First-principles data

When a Cr-on-Si substitution (CrSi) in α-quartz silicon(IV) oxide (charge -2, spin 2, about C2 symmetry, nucleus: O with 1 Si at 1.56 Å and 1 Cr at 1.98 Å, 1.98 Å from the atom with the most spin, mean of 2 alike) is calculated with HSE06, the a_iso(¹⁷O) is 2.31 MHz, the ¹⁷O dipolar hyperfine coupling T (A∥ = a_iso + 2T) is 0.86 MHz, the ¹⁷O nuclear quadrupole coupling e²Qq/h is -3.07 MHz, the quadrupole asymmetry parameter is 0.59, the spin-up minus spin-down electron count in the atom's Voronoi cell is 0.065 electrons and the PAW-sphere s spin population of the atom is -0.001 electrons.

We ran HSE06 on r2SCAN geometries on an O atom (bonded to 2 In and 1 Zn at 1.89 to 2.04 Å) in amorphous InGaZnO4 (cooled at 3 K/ps) (defect-free, quenched sample 1) (remark: such values missed their lab check; a learned potential made the glass) and found that its ¹⁷O quadrupole coupling C_Q (eQV_zz/h) is 5.96 MHz.